DFT results

Ga2In2PSb3 (space group P3m1, No. 156) was studied in DFT (PBEsol) (remark: without LO-TO splitting), where its maximum zone-center phonon frequency (no LO-TO splitting) equals 303 1/cm.